Task: estimate the DFT-PBEsol result for SrNi2Ga2 in I4/mmm (remark: without LO-TO splitting).
Answer: highest-frequency Γ mode without LO–TO splitting 251 cm^-1

Q: What does hybrid DFT (HSE06) give for Hf substituting for Nb (site 2 of 2) in TaNb5Ir2 in P-4m2 (1 in 20)?
A: The D(E) averaged from about 0.4 eV below to about 0.4 eV above EF is 0.436 states/eV per atom.